First-principles data

| formula | symmetry | case | theory | result |
|---|---|---|---|---|
| In2PbCl2Br2 | C2/m | -1.2% biaxial strain in the (001) plane | r²SCAN+rVV10 | mh* (harmonic average over directions) 0.651 m_0; elastic strain energy 0.132 meV per atom; average in-plane stress (tensile positive) -0.077 GPa |
| Pt2NiPdSe8 | #2 | - | rVV10 | bulk modulus K 60 GPa |
| calcium molybdate | #88 | at 16 GPa | HSE06 hybrid DFT | average electron effective mass 3.08 m_0 |
| Sr4Sb2O | #107 | - | r2SCAN meta-GGA | mean atomic volume 30.8 A^3/atom |